N-Si2Ga dangling bond near the polar Al0.25Ga0.75N/Si3N4 interfaces, 1.3 Å into the a-Si3N4 layer from interface 1 with the (0001) metal face of Al0.25Ga0.75N by TASK (remark: one site in one model; shallow levels aren't counted; the carrier is trapped on other atoms nearby) → energetically favoured charge state with E_F at the top of the Al0.25Ga0.75N valence band 1 e, stable charge state at the CBM of Al0.25Ga0.75N -1 e
an O vacancy near the interface of SiO2 on the polar faces of Al0.25Ga0.75N, 5.6 Å into the amorphous SiO2 from interface 1, the metal face, (0001), of Al0.25Ga0.75N against SiO2, at a site bonded to 2 Si by r²SCAN (remark: one site in one model; shallow levels aren't counted) → energetically favoured charge state with E_F at the top of the Al0.25Ga0.75N valence band 2 e, stable charge state at the CBM of Al0.25Ga0.75N 0.00 e